- TiRhCoGa [#119]: r2SCAN net spin moment 0.00 μB/atom
- Ba2Si3O8 [P21], +0.75% biaxial strain in the (001) plane: r2SCAN+D3(BJ)-ATM effective mass of electrons 0.47 mₑ
- In₄Al₃P₅As₂ [#160]: BLYP+D3 (remark: doubtful: it includes the strain energy of another functional's geometry) E_f -0.53 eV per atom
- K₂SnSeTe [#11], +1.5% uniaxial strain parallel to [010]: HSE06 theoretical electronic band gap 1.22 eV
- AgAuCu3In [P3m1]: HSE06 volume 15.3 Å^3/atom
- TaRuPt₄ [#216]: HISS (remark: doubtful) density of states within about 0.2 eV of the Fermi energy 0.381 states/eV per atom
- Pt₂NiSi₃ [#160], -3% equibiaxial strain in (112̄0): HSE06 theoretical electronic band gap 0.00 eV
- Y₄Pb₅Ge [#12]: BEEF-vdW density of states within about 0.2 eV of the Fermi energy 0.525 states/eV per atom
- Na₄UO₅ [#87], +1.5% uniaxial strain parallel to [001]: r2SCAN E(ε) − E(0) 1.324 meV atom⁻¹, axial stress under uniaxial loading (tensile positive) 2.172 GPa
- LaCuCdAs₂ [#156]: HSE06 theoretical lowest direct bandgap 1.286 eV, hole eff. mass (directional harmonic avg.) 0.192 mₑ, VRH shear modulus G 28.19 GPa, E_Hill 73.08 GPa, elastic constant C11 138.2 GPa, elastic constant C12 35.57 GPa
- AuBSe₂ [#122]: EV93 (remark: doubtful) hole eff. mass (directional harmonic avg.) 0.321 mₑ
- Co₂Pd₂Cu₃ [#44]: PET-OMat-S (machine-learned potential) volume 12.7 Å^3/atom
- La4TaAs2Te [P2/m]: PBEsol Debye characteristic temperature from elastic data 201.7 K
- PdIr3Ge2 [P-6m2]: r2SCAN+rVV10 density of states within about 0.2 eV of the Fermi energy 0.408 states/eV per atom
- MnCo4Pt [P2/m], +4.5% uniaxial strain along [100], other dimensions held: PBEsol average nearest-neighbor distance 2.470 Å, smallest first-neighbour distance of cobalt 2.417 Å, distance from Co to its farthest first-shell neighbor 2.674 Å
- SiGe [#82], in the unit cell of SiSn: r2SCAN bulk modulus K 22 GPa
- Ga₂AlB₂P₅ [#160], ordering with R3m symmetry, 43% of pairs unlike: PBEsol theoretical electronic band gap 0.60 eV
- Zr₅Al₂C₃ [#166]: PET-OMAD-S (machine-learned potential) VRH shear modulus G 83.22 GPa, E_Hill 204.1 GPa, elastic constant C11 250.1 GPa, elastic constant C12 75.97 GPa, elastic constant C13 68.06 GPa, elastic constant C33 199.8 GPa
- Co₄RhNiAl₆ [#44], -1% uniaxial strain parallel to [001]: r2SCAN net spin moment 0.19 μB/atom
- LiTaS₃ [#62]: GW (G0W0@r2SCAN) theoretical electronic band gap 1.32 eV
- FeAuBi₄ [#10], in the unit cell of FeAuSb₄: BEEF-vdW density of states within about 0.2 eV of the Fermi energy 0.565 states/eV per atom
- Sc2S2Se [Immm]: DD-RSH-CAM theoretical lowest direct bandgap 2.841 eV
- Sc₄CSb₂ [#139]: r2SCAN+SOC E_f -1.03 eV per atom
- Mo₂W₂S₅Te₃ [#156]: optB88-vdW (remark: doubtful: it includes the strain energy of another functional's geometry) E_f -0.61 eV per atom